| Crystal | Case | Method | Remark | Nuclear quadrupole coupling constant (NQCC) of gallium-69 [MHz] | Voronoi atomic spin population ρ [electrons] |
|---|---|---|---|---|---|
| wurtzite gallium(III) nitride | H_i, charge 0, spin 1/2, about C3v symmetry, nucleus: Ga with 4 N at 1.95 Å, 3.97 Å from the atom with the most spin, mean of 3 alike | DD-PBE0 on HSE06 geometries | this charge is never the stable one | 1.70 | 0.002 |